DFT results

| formula | method | specific interface energy γi [J/m^2] |
|---|---|---|
| TaSi2 on a Si(001) substrate, with Se segregated at the interface | r2SCAN | 1.52 |
| LaIr5 on a CdTe(110) substrate | r2SCAN | -0.93 |
| NbCr2 on a β-Ga2O3(-201) substrate | r2SCAN | -0.76 |
| ScRu on an AlN(10-10) substrate | r2SCAN | 1.03 |
| Gd5Si3 on an InP(001) substrate | r2SCAN | -1.11 |
| Ti3Cu4 on a H-terminated diamond(111) substrate | r2SCAN | 0.88 |
| GdB2 on an AlGaAs2(001) substrate | r2SCAN | 0.00 |
| TiNiGa on a Ge(110) substrate | r2SCAN | 0.64 |
| HfSi on a GaAs(110) substrate | r2SCAN | 1.19 |
| Lu5Si3 on a 6H-SiC(0001) substrate | r2SCAN | 1.50 |
| Ti5Si3 on a CdZnTe2(001) substrate | r2SCAN | 0.72 |
| TaIr on an AlN(0001) substrate | r2SCAN | 2.01 |
| TiSi on a Si(111) substrate, with N segregated at the interface | r2SCAN | 1.06 |
| Sc3CoC4 on a Si(111) substrate | r2SCAN | 0.37 |
| TiRh3 on a 3C-SiC(110) substrate | r2SCAN | 1.58 |
| Lu on Ga2AsSb(001) | r2SCAN | -2.91 |
| NbSn2 on a Si(111) substrate | r2SCAN | 1.51 |
| Au3Zn on an AlGaN2(0001) substrate | r2SCAN | 1.17 |
| HfNi2Si2 on 6H-SiC(000-1) | r2SCAN | 1.36 |
| BaGe on a β-Ga2O3(001) substrate | r2SCAN | -1.97 |
| Pt5Ga3 on a c-BN(001) substrate | r2SCAN | 3.78 |
| SrGe on a 6H-SiC(0001) substrate | r2SCAN | 1.89 |
| ScCu on a Si(111) substrate | r2SCAN | -0.66 |
| Zr6FeAl2 on an AlGaN2(000-1) substrate | r2SCAN | 0.06 |